Simulation summary

optB88-vdW gives boron monophosphide (P63/mmc) a shear modulus (Hill average) of 47.47 GPa, a Young's modulus (Hill average) of 116.5 GPa, an elastic constant C11 of 399.1 GPa, an elastic constant C12 of 102.8 GPa, an elastic constant C13 of 0.01 GPa and an elastic constant C33 of 30.80 GPa. Experiment gives BP (F-43m) a shear modulus of 136 GPa and a Young's modulus of 324 GPa.
SevenNet-0 (machine-learned potential) gives BaGe2O5 (P-1) a lowest optical phonon at the zone centre (negative if imaginary) of -91.34 cm⁻¹.
PBE predicts that WVN2 (P3m1) has a volume of 9.5 Å³ per atom.
SevenNet-0 (machine-learned potential) predicts that HfZrW2Cr2 (Imm2) (remark: without LO-TO splitting) has a highest zone-center phonon of 198 cm⁻¹.
LAK predicts that Ta3NbC4 (Pmmm) (remark: doubtful: it includes the strain energy of another functional's geometry) has a formation energy of -0.66 eV per atom.
LDA gives BaSrZr2O6 (R3m) a theoretical smallest direct gap of 3.297 eV.
GFN1-xTB (tight binding) predicts that PtS2 (P-3m1) (+1.6% uniaxial strain along [1-100]) (remark: doubtful: the gap is so narrow that the bands may be crossed or inverted) has a theoretical smallest direct gap of 0.521 eV.
LDA (VWN) gives B20 manganese silicide (P213) a density of states within about 0.2 eV of the Fermi level of 0.834 states/eV per atom, a spin polarisation near the Fermi level of -23.89 % and a largest spin moment on one atom of 0.818 μB. In experiments on it, the ordered moment is 0.4 μB (B20, for Mn, approximate, low-temperature helical phase).
GLLB-SC gives a sheet of SnS2 (-1.6% uniaxial strain along a shortest lattice vector) a theoretical band gap of 2.63 eV.
PBE predicts that an ultrathin sheet of GeScSbTe4 (remark: doubtful) has an electron affinity of 4.99 eV.
PBEsol predicts that Li2Ba2Cd3Sn3 (Cm) (remark: doubtful: the k-mesh, or the interpolation on it, may be too coarse) has a volume of 26.8 Å³ per atom.
PBE+U gives TlMnHfF7 (Cmcm) a lattice constant a of 6.739 Å, a lattice constant b of 11.14 Å and a lattice constant c of 8.355 Å.
PBE predicts that ZnTiCS (R3m) has a lowest optical phonon at the zone centre (negative if imaginary) of 98.06 cm⁻¹.
SevenNet-l3i5 (machine-learned potential) predicts that Pd3Ni3Si2 (Pmmm) has a formation energy of -0.40 eV per atom.
LDA predicts that Ti3Ni3Al2 (Pm) (biaxially strained by +1% in the (001) plane) has a density of states within about 0.2 eV of the Fermi level of 0.908 states/eV per atom.
vdW-DF-cx gives Ba2TiTaO6 (P4/mmm) (-0.75% biaxial strain in the (001) plane) a volume of 13.1 Å³ per atom.
r2SCAN gives ScGaMgO4 (R3m) (remark: doubtful: it includes the strain energy of another functional's geometry) a formation energy of -2.99 eV per atom.
PBE predicts that YAl2N3 (Cmcm) has a volume of 11.0 Å³ per atom.
PBEsol predicts that rock-salt sodium fluoride (biaxially strained by -0.75% in the (111) plane) has a lattice constant a of 4.613 Å, a density of 2.841 g/cm³, a mean distance to the nearest neighbour of 2.307 Å, a shortest distance from Na to its first shell of neighbours of 2.307 Å, a longest distance from Na to its first shell of neighbours of 2.307 Å and a strain normal to the (111) plane of 0.536 %. Measurements on unstrained NaF (rock salt, Fm-3m) find a = 4.624 Å. Measurements on unstrained NaF (villiaumite, Fm-3m) find a density of 2.8 g/cm³.
GFN1-xTB (tight binding) gives ZrTi5N6 (C2/m) (+2.4% uniaxial strain along [010]) a volume of 9.4 Å³ per atom.
r2SCAN gives Ba2PbSnO6 (P4/mmm) a lattice constant a of 5.963 Å, a lattice constant c of 4.215 Å, a density of 7.718 g/cm³, a mean distance to the nearest neighbour of 2.256 Å, a shortest distance from Sn to its first shell of neighbours of 2.055 Å and a longest distance from Sn to its first shell of neighbours of 2.107 Å.
TPSS gives Ag3Co3Sn2 (R3m) (spin polarization neglected) a density of states within about 0.4 eV of the Fermi level of 0.999 states/eV per atom.
LDA predicts that indium monobismuthide (C2/m) (fixed InSb cell) has a density of states within about 0.2 eV of the Fermi level of 0.482 states/eV per atom and a mean Fermi velocity of 12.19 10⁵ m/s.
PBE gives Ti2CrN3 (C2/m) a density of states within about 0.4 eV of the Fermi level of 0.445 states/eV per atom, a spin polarisation near the Fermi level of -4.30 % and a largest spin moment on one atom of 2.240 μB.